Calculated properties

[harmonic transition-state theory on RPBE//rev-vdW-DF2] surface Al(CH3)2Cl splitting into Al(CH3)Cl and CH3, all adsorbed, on Al/Rh-terminated RhAl(110) precovered with 5.9 Cl per nm², lateral cell area: 1.01 nm² (remark: the layer rearranges into a higher form than its reference, and a lower one may exist; an adsorbed state may be short-lived; the barrier may be too high, as the path starts above the reactants' lowest state; may be too fast, as any rise to the separated fragments isn't counted; the reactant is unbound in this method, so this means little): log10 k_fwd (s⁻¹) at 200 °C = 10.3, log10 k_fwd (s⁻¹) at 300 °C = 10.9, log10 k_fwd (s⁻¹) at 400 °C = 11.3
[harmonic transition-state theory on RPBE//rev-vdW-DF2] the reaction Ru(dmbd)(CO)3* → Ru(CH3C(CH2)C(CH2)CH2)(CO)3* + H* on Ru(10-15) precovered with 5.9 NH per nm², 1.69 nm² cell, dmbd: 2,3-dimethylbutadiene (remark: the layer rearranges into a higher form than its reference, and a lower one may exist; an adsorbed state may be short-lived; the barrier may be far too high, as the path may not begin at the reactant's lowest pose; the search may have missed a lower arrangement of the layer; may be too fast, as any rise to the separated fragments isn't counted; further bonds break past the saddle): log10 k_fwd (s⁻¹) at 200 °C = 8.5, log10 k_fwd (s⁻¹) at 300 °C = 9.2, log10 k_fwd (s⁻¹) at 400 °C = 9.7
[harmonic transition-state theory on optB88-vdW//rev-vdW-DF2] H-transfer step from adsorbed CH3C(O)2CHC(CH)O to the Ir(100) surface, CH3C(O)2CHC(CH)O* → CH3C(O)2CHC(C)O* + H* (remark: the same calculation in rev-vdW-DF2 missed its lab check on barriers): log10 k_fwd (s⁻¹) at 200 °C = 4.4, log10 k_fwd (s⁻¹) at 300 °C = 6.0, log10 k_fwd (s⁻¹) at 400 °C = 7.1, log10 of the reverse rate constant in s⁻¹ at 300 °C, per site at unit coverages = 4.7
[harmonic transition-state theory on r2SCAN+rVV10//rev-vdW-DF2] ZrCl4* + AlCl2* → AlCl3* + ZrCl3* on the Al-terminated (110) surface of D0₂₃ ZrAl3 (remark: the same calculation in rev-vdW-DF2 missed its lab check on barriers; close to its periodic image, so may depend on the cell's size): log10 of the forward reaction rate per site in s⁻¹ at unit coverages and 200 °C = 6.2, log10 of the forward reaction rate per site in s⁻¹ at unit coverages and 300 °C = 7.3, log10 of the forward reaction rate per site in s⁻¹ at unit coverages and 400 °C = 8.1, log10 of the reverse rate constant in s⁻¹ at 300 °C, per site at unit coverages = 11.7
[harmonic transition-state theory on optB88-vdW//rev-vdW-DF2] dissociation of Mo(CO)6* into Mo(CO)5* and CO* on Mo/N-terminated β-Mo2N(001) (remark: the same calculation in rev-vdW-DF2 missed its lab check on barriers; only an estimate, as no saddle converged): log10 k_fwd (s⁻¹) at 200 °C = 9.2, log10 k_fwd (s⁻¹) at 300 °C = 9.8, log10 k_fwd (s⁻¹) at 400 °C = 10.3, log10 of the reverse rate constant in s⁻¹ at 300 °C, per site at unit coverages = -2.5, log10 of the reaction probability per gas-surface collision at 300 °C = 0.0
[harmonic transition-state theory on optB88-vdW//rev-vdW-DF2] reaction Ni(EtCp)* → Ni* + (EtCp)* on Al-terminated Ni2Al3(10-11) (remark: the same calculation in rev-vdW-DF2 missed its lab check on barriers; the surface itself rearranges; DFT didn't follow the whole path): log10 k_fwd (s⁻¹) at 200 °C = -5.2, log10 k_fwd (s⁻¹) at 300 °C = -2.2, log10 k_fwd (s⁻¹) at 400 °C = 0.0
[harmonic transition-state theory on RPBE//rev-vdW-DF2] CHC* dissociation to C2* + H* on the Ru/Si termination of CsCl-type RuSi(110), Si-precovered at 14.4 nm⁻², lateral cell area: 0.97 nm² (remark: an adsorbed state may be short-lived; the barrier may be too high, as the path starts above the reactants' lowest state; the surface itself rearranges): log10 k_fwd (s⁻¹) at 200 °C = -5.5, log10 k_fwd (s⁻¹) at 300 °C = -2.1, log10 k_fwd (s⁻¹) at 400 °C = 0.3
[harmonic transition-state theory on r2SCAN+rVV10//rev-vdW-DF2] the reaction HfNBr3* → HfBr3* + N* on Hf/N-terminated HfN(100) (remark: the same calculation in rev-vdW-DF2 missed its lab check on barriers; no saddle, and the path may rise further): log10 k_fwd (s⁻¹) at 200 °C = -20.2, log10 k_fwd (s⁻¹) at 300 °C = -14.5, log10 k_fwd (s⁻¹) at 400 °C = -10.5, log10 of the reverse rate constant in s⁻¹ at 300 °C, per site at unit coverages = 9.9
[harmonic transition-state theory on rev-vdW-DF2] surface step SiH4* + Br* → SiH3* + HBr* on the Mo/Si-terminated (110) surface of tetragonal MoSi2 (remark: this method missed its lab check on barriers): log10 of the forward reaction rate per site in s⁻¹ at unit coverages and 200 °C = -0.5, log10 of the forward reaction rate per site in s⁻¹ at unit coverages and 300 °C = 1.9, log10 of the forward reaction rate per site in s⁻¹ at unit coverages and 400 °C = 3.5, log10 of the reverse rate constant in s⁻¹ at 300 °C, per site at unit coverages = 12.8
[harmonic transition-state theory on r2SCAN+rVV10//rev-vdW-DF2] reaction SiH2I2* → SiH2I* + I* on Si-terminated CoSi2(111) precovered with 3.4 acac per nm², 1.49 nm² cell, acac: acetylacetonate (remark: the same calculation in rev-vdW-DF2 missed its lab check on clean surfaces' barriers; the surface itself rearranges; the layer rearranges into a lower form than its reference; the layer has a lower arrangement that the search missed; counts from the reactant's rearranged layer; the top may be too high, as its layer is in a higher form than the reactant's; the barrier may be too low, as DFT didn't follow the whole path; a lower path may have been missed): log10 k_fwd (s⁻¹) at 200 °C = -1.8, log10 k_fwd (s⁻¹) at 300 °C = 0.6, log10 k_fwd (s⁻¹) at 400 °C = 2.2
[harmonic transition-state theory on RPBE//rev-vdW-DF2] the reaction AlH2(acac)* → AlH(acac)* + H* on Al/Cu-terminated η2-CuAl(001) (axes b < c < a), acac: acetylacetonate: log10 k_fwd (s⁻¹) at 200 °C = 7.9, log10 k_fwd (s⁻¹) at 300 °C = 8.9, log10 k_fwd (s⁻¹) at 400 °C = 9.5, log10 of the reverse rate constant in s⁻¹ at 300 °C, per site at unit coverages = 8.6, log10 of the reaction probability per gas-surface collision at 300 °C = -1.8
[harmonic transition-state theory on optB88-vdW//rev-vdW-DF2] surface step Hf(CH3)* + H* → Hf* + CH4* on Si-terminated HfSi(210) (axes b < c < a) (remark: the same calculation in rev-vdW-DF2 missed its lab check on barriers; the saddle is only one stage's, and another may be higher; a lower minimum lies just before the saddle; DFT didn't follow the whole path): log10 of the forward reaction rate per site in s⁻¹ at unit coverages and 200 °C = 4.6, log10 of the forward reaction rate per site in s⁻¹ at unit coverages and 300 °C = 6.2, log10 of the forward reaction rate per site in s⁻¹ at unit coverages and 400 °C = 7.4